DFT results

K2CrReO6 (space group P63mc) | r2SCAN+U | density 5.25 g/cc
MgMnO2(OH)2 (space group Fdd2) | DFT (r2SCAN) | density 3.92 g/cc | energy above the convex hull of competing phases 33 meV/atom | crystal binding energy relative to isolated atoms 4.54 eV/atom
Cr2Ir3 (space group P-3m1) | DFT (r2SCAN) | largest atomic magnetic moment 2.61 μB | μ_0M 0.00 T | absolute value of the spin polarization at E_F 0.0 % | FM stabilisation energy against the most favourable competing order -313 meV per magnetic atom
LaRh2Be2 (space group I4/mmm), NSP calculation | DFT (r2SCAN) | bulk elastic modulus 74 GPa
KB2AsO6 (space group Cc) | DFT (r2SCAN) | volume per atom 10.8 Å³/atom
Li3VS4 (space group P-43m) | DFT (r2SCAN) | volume per atom 26.1 Å³/atom
LuIr7 (space group Fm-3m) | DFT (PBE) | bulk elastic modulus 285 GPa
Gd3GaS6 (space group Cmc21) | DFT (PBE) | calculated minimum direct band gap 1.55 eV
EuPdBi (space group P63mc) | DFT (r2SCAN) | density 10.12 g/cc | energy above the convex hull of competing phases 37 meV/atom | crystal binding energy relative to isolated atoms 3.69 eV/atom | density of states at the Fermi level 1.12 per eV per atom
EuIr2P2 (space group P4/nmm) | DFT (r2SCAN) | density 12.04 g/cc | energy above the convex hull of competing phases 86 meV/atom | crystal binding energy relative to isolated atoms 5.64 eV/atom | density of states at the Fermi level 0.45 per eV per atom
LiMn3O4 (space group Cmmm) | DFT (r2SCAN) | total magnetic moment per atom 0.05 μ_B/atom
Sr2Co2O5 (space group Ima2) | DFT (r2SCAN) | density 5.30 g/cc | energy above the convex hull of competing phases 38 meV/atom | crystal binding energy relative to isolated atoms 5.13 eV/atom | density of states at the Fermi level 0.19 per eV per atom
Ruddlesden–Popper Rb2La2Ti3O10 | r2SCAN+rVV10 | volume per atom 13.5 Å³/atom
LiBi (space group P4/mmm) | r2SCAN+D4 | total magnetic moment per atom 0.00 μ_B/atom
Hg2O (space group C2/c) | r2SCAN+rVV10 | density 11.96 g/cc | energy above the convex hull of competing phases 33 meV/atom | crystal binding energy relative to isolated atoms 1.71 eV/atom
SrAlSnH (space group P3m1) | r2SCAN with spin-orbit coupling | fraction of the CBM spin texture along a single axis (r2SCAN) 86 % | overall weight of one spin axis in the CB-edge spin texture with the r2SCAN meta-GGA 48 % | valley splitting Δ_v of the valence band edge at the r²SCAN level 0.000 meV